Ru (0001), bare, reaction [C3H8N]* + HfCl4 → Cl* + [C3H8N]HfCl3* at a full inhibitor layer of trimethylamine (bound by NMe3 → C3H8N* + ½ H2; 3.2 per nm²), 1.57 nm² periodic slab model by r²SCAN+rVV10 -> atoms-in-molecules (AIM) charge of the reacting Ru atom at the transition state 0.01 e, atoms-in-molecules (AIM) charge of the reacting N atom at the transition state -1.12 e, atoms-in-molecules (AIM) charge of the reacting Hf atom at the transition state 2.13 e, atoms-in-molecules (AIM) charge of the reacting Cl atom at the transition state -0.60 e